| Crystal | System | Functional | Remark | Result |
|---|---|---|---|---|
| underdense amorphous InGaZnO4 of density 5.24 g/cm³ | O atom (bonded to 2 Ga and 1 Zn at 1.86 to 2.00 Å), quenched sample no. 2, free of defects | LAK on r2SCAN geometries | such values missed their lab check; a learned potential made the glass | electric quadrupole coupling constant C_Q of the O-17 nucleus -2.13 MHz |
| amorphous 2:1:3 indium-gallium-zinc oxide | O atom (bonded to 1 In, 1 Ga and 2 Zn; 2.56 Å from the defect) at interstitial H (charge -1; as H on metal; nearest metals Ga at 1.6 Å, Ga at 2.0 Å, Zn at 2.6 Å, Zn at 3.1 Å and In at 3.3 Å) | r²SCAN | such values missed their lab check; a learned potential made the glass; usually not the lowest form at this charge | electric quadrupole coupling constant C_Q of the O-17 nucleus -3.09 MHz; electric field gradient asymmetry parameter 0.21 |
| amorphous indium zinc oxide with an atomic In:Zn ratio of 1:3 | O atom (bonded to 1 In and 3 Zn; 3.42 Å from the defect) at an O vacancy (charge 0; the missing O was bonded to 1 In and 3 Zn; nearest metals Zn at 1.8 Å, Zn at 1.8 Å, Zn at 1.8 Å, In at 2.2 Å and Zn at 3.1 Å) | r²SCAN | such values missed their lab check; a learned potential made the glass; includes a lasting rearrangement of the glass | electric quadrupole coupling constant C_Q of the O-17 nucleus 3.73 MHz; electric field gradient asymmetry parameter 0.20 |
| amorphous indium gallium oxide with an atomic In:Ga ratio of 1:5 | O atom (bonded to 2 Ga; to 3 Ga without the defect; 2.00 Å from the defect) at an O vacancy holding one H (charge -1; as H on metal; the missing O was bonded to 3 Ga; nearest metals Ga at 2.1 Å, Ga at 2.2 Å, Ga at 2.3 Å, Ga at 3.1 Å and Ga at 3.7 Å) | LAK on r2SCAN geometries | such values missed their lab check; a learned potential made the glass; metals trap two of the electrons, and in HSE06 such forms are almost never as stable as charge +1; includes a lasting rearrangement of the glass | electric quadrupole coupling constant C_Q of the O-17 nucleus -5.80 MHz |
| amorphous 1:3:6 indium-gallium-zinc oxide | O atom (bonded to 1 Ga and 3 Zn at 1.97 to 2.05 Å), quenched sample no. 4, free of defects | r²SCAN | such values missed their lab check; a learned potential made the glass | electric quadrupole coupling constant C_Q of the O-17 nucleus 1.48 MHz; electric field gradient asymmetry parameter 0.19 |
| am-Ga2O3 | O atom (bonded to 3 Ga at 1.85 to 1.91 Å) (the higher in coupling of 2 such), quenched sample no. 1, free of defects | r2SCAN with semicore states | such values missed their lab check; a learned potential made the glass | electric quadrupole coupling constant C_Q of the O-17 nucleus 5.79 MHz |
| amorphous 1:1:4 indium-gallium-zinc oxide | O atom (neighbours Ga at 1.84 Å (which has 3 O), Ga at 1.89 Å (4 O), In at 2.14 Å (2 O); 3.08 Å from the defect) at an O vacancy holding one H (charge -1; as H on metal; the missing O was bonded to 1 Ga and 2 Zn; nearest metals Ga at 1.9 Å, Zn at 2.0 Å, Zn at 2.5 Å, Zn at 3.5 Å and Zn at 3.6 Å) | r²SCAN | such values missed their lab check; a learned potential made the glass; metals trap two of the electrons, and in HSE06 such forms are almost never as stable as charge +1; includes a lasting rearrangement of the glass | electric quadrupole coupling constant C_Q of the O-17 nucleus 4.27 MHz; electric field gradient asymmetry parameter 0.70 |
| amorphous In-Ga-Zn oxide (In:Ga:Zn = 1:1:2) | O atom (bonded to 1 In, 1 Ga and 1 Zn; 3.29 Å from the defect) at interstitial H (charge -1; as a hydroxyl; nearest metals Zn at 2.4 Å, Zn at 2.5 Å, Zn at 2.6 Å, In at 2.8 Å and Zn at 3.1 Å) | LAK on r2SCAN geometries | such values missed their lab check; a learned potential made the glass; it may ionize in a larger cell; metals trap two of the electrons, and in HSE06 such forms are almost never as stable as charge +1 | electric quadrupole coupling constant C_Q of the O-17 nucleus 4.63 MHz |